DFT results

Crystal & Symmetry & Case & Theory & Remark & Result \\
\hline
NbN & Fm-3m, #225 & in uniaxial strain normal to (100), lateral lattice held & RPBE & in r2SCAN the structure is unstable, or nearly so, even before it's strained & true tensile stress σ at ε = 15% 29.9 GPa; true tensile stress σ at ε = 18% 28.9 GPa \\
Al_i in amorphous GeSe & - & charge +3, Fermi level at mid-gap, mean over cells' lowest sites & HSE06 on r²SCAN geometries & not checked against measurements; a learned potential made the glass & solution energy relative to a free aluminum atom -3.53 eV \\
Ga-Zn-O in the amorphous phase (Ga:Zn at. ratio 1:1) & - & Ga atom (bonded to 4 O; 3.18 Å from the defect) at an O vacancy holding one H (charge +1; as H on metal; the missing O was bonded to 1 Ga and 2 Zn; nearest metals Zn at 1.6 Å, Zn at 1.9 Å, Ga at 2.8 Å, Ga at 3.2 Å and Ga at 3.4 Å) & r2SCAN & such values missed their lab check; a learned potential made the glass; includes a lasting rearrangement of the glass & ⁷¹Ga C_Q 21.3 MHz; EFG asymmetry parameter η 0.45 \\
In-Zn-O in the amorphous phase (In:Zn at. ratio 5:1) & - & O atom (bonded to 3 In and 1 Zn; 3.98 Å from the defect) (the higher in shift of 2 such) at interstitial H (charge +1; as a hydroxyl; nearest metals In at 2.6 Å, In at 2.7 Å, In at 2.7 Å, In at 2.8 Å and In at 2.8 Å) & r2SCAN & not checked against measurements; a learned potential made the glass; without the cell's charged background, about 0.2 eV higher per unit of positive charge; with the core hole its sign may differ & initial-state O 1s core-level shift (CLS) from the mean O binding energy in the defect-free film 0.61 eV; initial-state oxygen 1s core-electron binding energy minus that of the same atom without the defect 0.02 eV \\
amorphous HfO2 surface with 6.7 OH groups per square nanometer & - & reaction O-H* + InMe3 → O-InMe2* + CH4 (first ligand exchange), 1.19 nm² cell & transition-state theory on HSE06-D3(BJ)//r²SCAN+rVV10 & r2SCAN+rVV10 missed its lab check on barriers; one patch of a glass that a learned potential made & base-10 logarithm of the forward reaction rate constant (s⁻¹) from the adsorbed complex at 100 °C 7.3; base-10 logarithm of the forward reaction rate constant (s⁻¹) from the adsorbed complex at 200 °C 8.4; base-10 logarithm of the forward reaction rate constant (s⁻¹) from the adsorbed complex at 300 °C 9.2; base-10 logarithm of the forward reaction rate constant (s⁻¹) from the adsorbed complex at 400 °C 9.7 \\
initially bare Mo(110), then modified (added F: 4.8 per nm²) & - & recoil ejection of MoF2 from the surface, kick along the outward normal to the group MoF2 as a whole with ligands that it shared with its neighbours, which has 10 Mo-Mo and 4 F-Mo bonds to the surface and whose Mo lies 1.37 Å below the highest atom, 0.84 nm² cell at 0 K & r²SCAN molecular dynamics & this method missed its lab check on differences between elements' cohesive energies; the threshold for a recoil of one of its atoms alone could be quite different & threshold recoil energy 9.52 eV; threshold recoil energy divided by the unrelaxed removal energy 0.89 \\
amorphous InGaZnO4 & - & O atom (bonded to 1 In, 1 Ga and 1 Zn; 3.39 Å from the defect) at an O vacancy with one H 3.4 Å away (charge -1; as H on metal; the missing O was bonded to 3 In and 1 Ga; the metals nearest to the vacant site are Ga at 1.5 Å, Zn at 1.9 Å, Ga at 2.2 Å, Zn at 3.2 Å and Ga at 3.3 Å) & r2SCAN & such values missed their lab check; a learned potential made the glass; metals trap two of the electrons, and in HSE06 such forms are almost never as stable as charge +1 & nuclear quadrupole coupling constant C_Q of ¹⁷O 4.19 MHz; EFG asymmetry parameter η 0.66 \\
(V_O + F) near the interface of amorphous SiO2 with overlying monoclinic HfO2(001) & - & 0.7 Å into the monoclinic HfO2 from interface 1 & r2SCAN & one site in one model; its rebonding leaves an atom further out short of a bond; not checked against measurements & F binding energy at fixed charge state q = 0 (free-atom reference, positive = bound) 6.72 eV; binding energy (positive if bound) relative to a free F atom (Fermi level at the CBM of monoclinic HfO2) 7.46 eV \\